First-principles data

Calculations on the initial uptake of bis(cyclopentadienyl)dihydridomolybdenum after the inhibitor aniline (100 Pa; a full layer wherever it stays) on bare TiN(100) versus amorphous Al2O3 with 7.2 OH per nm² (precursor at 10 Pa) with transition-state theory on optB88-vdW//r²SCAN+rVV10 (no better than guessing on published processes) (remark: r2SCAN+rVV10 missed its lab check on sticking probabilities; first steps on ideal surfaces, not a film's selectivity; one patch of a glass that a learned potential made; the limits are for a further step that takes 1 s or no time; the slab has a lower form; this approach missed its lab check on selectivity; uptake on TiN(100) is rough) yield a lower bound on log₁₀(r_TiN(100)/r_Al2O3) at 150 °C of -50.3 and a log10 of the TiN(100)/Al2O3 uptake rate ratio, upper limit, at 150 °C of -41.9.